Calculated properties

G0W0@r2SCAN + r2SCAN relaxation energies predicts that As on O's site in PbZrO3 (Pbam) (on the 4e site with 2 Zr + 2 Pb neighbours at a mean 2.33 Å) (remark: an unsure finite-size correction; the host's gap is unsure; not converged with the cell's size; not checked against measurements) has a (7+/5+) transition level above the valence band of 1.27 eV. HSE06 on r2SCAN geometries predicts that a single interstitial Ag atom in a-Al2O3 (ensemble mean over amorphous models, lowest-energy site in each) (remark: not checked against measurements; a learned potential made the glass) has a (2+/+) double donor level above the valence band of 0.78 eV and a (+/−) transition level above the valence band of 4.09 eV. HSE gives Be on Ti's site in cubic SrTiO3 (Pm-3m) (remark: the host's gap is unsure) a (2+/2−) transition level above the valence band of 1.09 eV and a (2+/2−) transition level below the conduction band of 2.24 eV. DD-RSH-CAM predicts that Sc on Al's site in InAl7N8 (Cm) (an ordered alloy, on the 2a site with 4 N neighbours at a mean 1.91 Å) (remark: less sure for a partly filled d or f shell) has a (+/0) donor level above the valence band of 0.39 eV and a (+/0) donor level below the conduction band of 4.83 eV. PBEsol on r2SCAN geometries predicts that an additional Y atom in organosilicate glass (SiCOH) containing one CH3 group for every three Si (ensemble mean over amorphous models, lowest-energy site in each) (remark: not checked against measurements; the glass is a bond-switching model) has a (2+/+) double donor level above the valence band of 1.28 eV and a (+/0) donor level above the valence band of 4.37 eV. r2SCAN+rVV10 + SOC gives a single Sc atom adsorbed on a suspended 2H-MoTe2 monolayer (remark: such values missed their lab check) a (2+/+) double donor level above the valence band of -0.20 eV, a (2+/+) double donor level below the conduction band of 1.24 eV and an absolute (+2/+1) transition level (vacuum level = 0) of -5.14 eV. r²SCAN gives Al on Si's site next to As on Si's site in α-quartz SiO2 (P3221) (net spin 1 μB at charge -1 and 0 μB at charge -2) (remark: one charge is never the lowest (negative U); the pair isn't bound at some charges; this method missed its lab check) a (−/2−) double acceptor level above the valence band of 4.54 eV and a (−/2−) double acceptor level below the conduction band of 2.07 eV. dielectric-dependent range-separated hybrid r2SCAN gives a single Ag atom adsorbed on a suspended 2H-MoSe2 monolayer (remark: a charge is only barely stable; such values missed their lab check) a (0/−) acceptor level above the valence band of 2.30 eV, a (0/−) acceptor level below the conduction band of 0.13 eV and an absolute (0/-1) transition level (vacuum level = 0) of -3.68 eV. DD-r2SCAN gives substitutional magnesium on the hafnium site complexed with a vacant oxygen site in ZrHfO4 (Pc) (O site, CN = 2 Hf + 1 Zr, ⟨d⟩ = 2.11 Å, M = 0 μB (q = 0) and 1 μB (q = -1)) a (0/−) acceptor level above the valence band of 4.78 eV and a (0/−) acceptor level below the conduction band of 1.55 eV. rev-vdW-DF2 predicts that Sb on Se's site in free-standing monolayer 1T-ZrSe2 (remark: a carrier spreads over the cell; its spin or shape changed in this method; such values missed their lab check) has a (2+/+) double donor level above the valence band of -0.09 eV, a (2+/+) double donor level below the conduction band of 0.55 eV and an absolute (+2/+1) transition level (vacuum level = 0) of -5.85 eV. HISS gives B on Si's site next to C on Si's site in β-Si3N4 (P63/m) (net spin 2 μB at charge +1 and 1 μB at charge 0, in a metastable form at charge 0) (remark: this method missed its lab check) a (+/0) donor level above the valence band of 1.30 eV and a (+/0) donor level below the conduction band of 5.33 eV. HSE gives substitutional arsenic on the nitrogen site complexed with substitutional calcium on the gallium site in GaN (ground-state configuration in each charge state) (remark: not checked against measurements) a (2+/+) double donor level above the valence band of 0.54 eV, a pressure coefficient of the (+2/+1) charge transition level with respect to the valence band edge of 5 meV/GPa and a pressure derivative of the (+2/+1) level depth below the conduction-band minimum of 33 meV/GPa. HISS gives Ti on Ga's site next to interstitial H in beta-Ga2O3 (C2/m) (on the Ga site with 6 O neighbours at a mean 2.00 Å, net spin 0 μB at charge +2 and 1 μB at charge +1, in a metastable form at charge +1) (remark: the pair isn't bound at some charges; this method missed its lab check) a (2+/+) double donor level above the valence band of 3.41 eV and a (2+/+) double donor level below the conduction band of 1.99 eV. DD-RSH-CAM predicts that substitutional hydrogen on the arsenic site in Al8SbAs7 (F-43m) (ordered-alloy host, Wyckoff position 24g, coordinated by 4 Al atoms (mean bond length 2.47 Å)) has a (2+/0) transition level above the valence band of 0.66 eV and a (2+/0) transition level below the conduction band of 1.12 eV. DD-r2SCAN gives substitutional carbon on the lanthanum site in hexagonal La2O3 (P-3m1) (μ_tot(q = +3) = 2 μB, μ_tot(q = +2) = 1 μB) (remark: the same atoms are lower as another defect; the host itself traps this carrier about as well) a (3+/2+) triple donor level above the valence band of 1.01 eV and a (3+/2+) triple donor level below the conduction band of 5.02 eV. r²SCAN predicts that vanadium (V, which isn't a vacancy) on Ti's site in anatase TiO2 (I41/amd) (net spin 1 μB at charge 0 and 2 μB at charge -1) (remark: this method missed its lab check) has a (0/−) acceptor level above the valence band of 2.43 eV and a (0/−) acceptor level below the conduction band of 0.09 eV.